DFT results

CdZn<sub>5</sub>SSe<sub>5</sub> in Cm, V<sub>Zn</sub><sup>0</sup> defect (site 4 of 5), 36 atoms per supercell, pure elements as reference; hybrid DFT (HSE06); formation enthalpy: 4.6 eV
Y<sub>2</sub>InSn<sub>2</sub> in P4/mbm, V<sub>In</sub><sup>0</sup> defect, 30 atoms per supercell, pure elements as reference; DFT (PBEsol) (remark: doubtful); formation enthalpy: 0.5 eV
Ba3Cu3Si2 in R-3m, neutral Ba-on-Cu antisite, 32-atom cell, from the pure elements; PET-OMat-S (machine-learned potential); formation enthalpy: 1.9 eV
AgAuSn in F-43m, V<sub>Au</sub><sup>0</sup> defect, 24 atoms per supercell, pure elements as reference; hybrid DFT (HSE06) (remark: doubtful: it includes the strain energy of another functional's geometry); formation enthalpy: 0.8 eV
Ba<sub>2</sub>AlTe<sub>4</sub> in P2<sub>1</sub>/m, V<sub>Te</sub><sup>0</sup> defect (site 3 of 3), 28 atoms per supercell, pure elements as reference; MACE-MPA-0 (machine-learned potential) (remark: doubtful: the cells may differ in a second way, such as a distortion that only some of them made, so their differences needn't come from the stated change); formation enthalpy: 0.7 eV
BaLa3Ag4 in P4/mmm, neutral La-on-Ba antisite, 32-atom cell, from the pure elements; DFT (r2SCAN); formation enthalpy: -0.3 eV
Ti2Si3C5 in Imm2, neutral H interstitial, 50-atom cell, from the pure elements; hybrid DFT (HSE06) (remark: doubtful: it includes the strain energy of another functional's geometry); formation enthalpy: 0.6 eV
Pb7S5SeTe in Imm2, neutral S vacancy (site 2 of 5), 28-atom cell, from the pure elements; DFT (PBEsol); formation enthalpy: 2.1 eV